Computed values

Formula; Space group; System; Theory; Remark; ΔEf [eV]
RhBa4O6; I4/mmm, no. 139; V_O× (next to 6 Ba), 33-atom supercell, elemental reference states; AM05; doubtful: it includes the strain energy of another functional's geometry; 4.32
Ru2CeGe2; I4/mmm, no. 139; Ge_Ru×, 25-atom supercell, elemental reference states; MACE-MPA-0 (machine-learned potential); -; 1.53
ScGe2TaO8; I-4, no. 82; V_O× (site 2 of 2), 24-atom supercell, elemental reference states; r²SCAN+D3(BJ)-ATM; -; 4.12
Mg3Pt12Ag; P4/mmm; neutral Mg-on-Pt antisite (site 3 of 5), 32-atom cell, from the pure elements; OFR2; doubtful: it includes the strain energy of another functional's geometry; -0.74
CsAgBr2Cl; I4/mmm; neutral Cl vacancy, 30-atom cell, from the pure elements; PET-OMat-S (machine-learned potential); -; 1.01
ZrMnY2S6; R3, no. 146; S_i×, 30-atom supercell, elemental reference states; HSE06; doubtful: it includes the strain energy of another functional's geometry; 0.76
BaSn5Te6; C2/m; neutral Te vacancy (site 2 of 2), 36-atom cell, from the pure elements; r²SCAN+SOC; doubtful: it includes the strain energy of another functional's geometry; 1.66
GaMg2Ba2; C2/c, no. 15; Ga_i×, 40-atom supercell, elemental reference states; SevenNet-l3i5 (machine-learned potential); doubtful: it relaxed to a cell whose proportions differ from the given one's by over 8%; -0.03